Computed values

[GAM] Cd₃AsCl₃ [Pm]: hole effective mass (harmonic mean over directions) = 0.240 m_e
[r²SCAN] ScGa₃Al₃N₇ [Cm]: calculated E_g = 3.21 eV